Computed values

When an isolated sheet of vanadium cadmium iodide (VCdI₄) [#12] (2-layer slab) is calculated with r2SCAN+D3(BJ), the E_vac − E_CBM is 4.0 eV.
We ran DFT (LDA) on gallium-site mercury (site 6 of 6) in In₂Ga₆P₇As [#160] (substitution level 1/18) (remark: doubtful: it includes the strain energy of another functional's geometry) and found that its substitutional energy is 1.6 eV.
When the (0 0 1) facet of cadmium arsenide (CdAs₂) [#14] (slab thickness = 8.2 Å) is calculated with hybrid DFT (HSE06), the E_vac − E_CBM is 3.8 eV.
When a neutral Ti interstitial in LaTi2Ir2 [I4/mmm] (25-atom cell, from the pure elements) is calculated with r2SCAN+SOC (remark: doubtful: it includes the strain energy of another functional's geometry), the defect formation energy is 2.0 eV.
We ran hybrid DFT (HSE06) on a neutral sulfur vacancy (site 1 of 6) in Ge₃Bi₂S₆ [#160] (33-atom supercell, referenced to the pure elements) (remark: doubtful: it includes the strain energy of another functional's geometry) and found that its defect formation energy is 1.5 eV.
We ran rVV10 on an isolated sheet of In₂Ga₂Se₃Te [#6] (1-layer) (remark: doubtful) and found that its E_vac − E_CBM is 4.8 eV.
We ran hybrid DFT (HSE06) on the (0 0 1) facet of yttrium tungsten nitride (YWN₃) [#63] (slab thickness = 6.0 Å) and found that its E_vac − E_CBM is 3.8 eV.
We ran DFT (r2SCAN) on the (1 1 0) facet of yttrium scandium indium nitride (YScIn₂N₄) [#99] (slab thickness = 9.4 Å) and found that its IP is 3.9 eV.
When intermetallic MnCo₂Al [#123] is calculated with hybrid DFT (HSE06), the electronic DOS in a window of about ±0.4 eV centered on the Fermi energy is 0.569 states/eV per atom, the spin polarization around the Fermi energy is -37.08 % and the maximum local spin moment is 3.561 μ_B.
We ran DFT (r2SCAN) on intermetallic ZrPtPd₄ [#216] and found that its ρ_calc is 12.19 g cm⁻³, its mean distance to the closest neighbouring atom is 2.722 angstrom, its cell length a is 7.294 angstrom and its mean separation ⟨d⟩ between palladium and its 6 closest neighbors is 2.579 angstrom.
We ran DFT (PBEsol) on Sc substituting for Ta in Ta2SnO6 [C2/c] (1 in 8) and found that its substitutional energy is 1.1 eV.
We ran DFT (r2SCAN) on Ge substituting for P in NaInP [C2/m] (1 in 12) and found that its cell length a is 10.36 angstrom, its b-axis lattice constant is 4.156 angstrom, its c-axis length is 7.224 angstrom, its average of the 7 shortest interatomic distances from the doping site is 2.887 angstrom and its change in average atomic volume is 0.750 %.
When the (1 0 0) facet of intermetallic NbWMo₄ [#35] (slab thickness = 6.3 Å) is calculated with DFT (r2SCAN), the WF is 3.9 eV.
We ran hybrid DFT (HSE06) on the (110) surface of Ru4FeAl5 [P4/mmm] (4.2 Å film) and found that its net spin moment is 0.5 μ_B/atom.
When the (1 1 0) facet of yttrium tantalum oxide (YTaO₄) [#109] (slab thickness = 4.9 Å) is calculated with DFT (r2SCAN), the surface energy per unit area is 0.8 J m-2.
When titanium-site zirconium in B19 TiPd (substitution level 1/16) is calculated with SG4, the electronic DOS in a window of about ±0.4 eV centered on the Fermi energy is 1.170 states/eV per atom.
We ran hybrid DFT (HSE06) on the (1 1 0) facet of Cs₂SeCl₆ [#225] (slab thickness = 10.9 Å) and found that its calculated electronic band gap is 3.6 eV.
When BaVAsO₆ [#149] is calculated with DFT (PBEsol), the lowest zone-centre optic mode frequency (negative when imaginary) is -87.00 1/cm.
When tantalum-site molybdenum (site 2 of 2) in lutetium scandium tantalum oxide (LuScTa₂O₈) [#3] (substitution level 1/4) is calculated with hybrid DFT (HSE06) (remark: doubtful), the calculated max. energy gap near EF is 2.168 eV.
We ran DFT (r2SCAN) on C substituting for B in Ca3IrNi6B2 [C2/m] (1 in 6) and found that its cell length a is 8.845 angstrom, its b-axis lattice constant is 5.106 angstrom, its c-axis length is 7.733 angstrom, its average of the 6 shortest interatomic distances from the doping site is 1.953 angstrom and its change in average atomic volume is -0.269 %.
When Ga substituting for Al in BaZn2AlSn [I4mm] (1 in 5) is calculated with MACE-MPA-0 (machine-learned potential), the substitutional energy is -0.3 eV.
When the (0 0 1) facet of lanthanum tin oxide (La₂SnO) [#129] (slab thickness = 9.2 Å) is calculated with r2SCAN+D3(BJ), the electronic DOS in a window of about ±0.2 eV centered on the Fermi energy is 0.230 states/eV per atom.
When the neutral calcium self-interstitial in intermetallic CaMg₈Al₄ [#12] (supercell size: 26 atoms) is calculated with DFT (PBEsol), the electronic DOS in a window of about ±0.4 eV centered on the Fermi energy is 0.442 states/eV per atom.
When the (10-10) surface of Mg3Y3CuSi2 [P-62m] (18.5 Å film) is calculated with DFT (PBEsol), the surface energy per unit area is 1.4 J m-2.
When the neutral tin self-interstitial in tin bismuth telluride (Sn₃BiTe₄) [#166] (supercell size: 32 atoms) is calculated with hybrid DFT (HSE06), the electronic DOS in a window of about ±0.4 eV centered on the Fermi energy is 0.299 states/eV per atom.
We ran DFT (r2SCAN) on Cs3RbSc4S8 [R3m] (remark: doubtful) and found that its directionally averaged hole effective mass (harmonic mean) is 0.600 m0.
When neutral ruthenium on the calcium site in calcium ruthenium oxide (Ca₆RuO₈) [#139] (supercell size: 30 atoms) is calculated with DFT (PBEsol), the average displacement of first-nearest-neighbor atoms away from the defect site is -0.146 angstrom and the largest displacement of a host atom is 0.192 angstrom.
We ran DFT (PBEsol) on the (110) surface of Pb3Sn2S4Se [I4mm] (11.7 Å film) and found that its surface energy per unit area is 0.2 J m-2.
When titanium rhodium silicide (Ti₂RhSi₂) [#12] is calculated with DFT (LDA) (remark: doubtful: it includes the strain energy of another functional's geometry), the E_form is -0.9 eV atom⁻¹.
When a neutral vanadium vacancy (site 3 of 3) in intermetallic V₃Cr₃Mn₂ [#47] (32-atom supercell, referenced to the pure elements) is calculated with DFT (r2SCAN), the defect formation energy is 4.3 eV.
When indium-site platinum (6-fold site) in indium selenide (In₃Se₄) [#166] (substitution level 1/12) is calculated with r2SCAN+rVV10, the substitutional energy is 0.7 eV.
When intermetallic RuRhPt₆ [#123] is calculated with r2SCAN+SOC, the electronic DOS in a window of about ±0.4 eV centered on the Fermi energy is 1.351 states/eV per atom.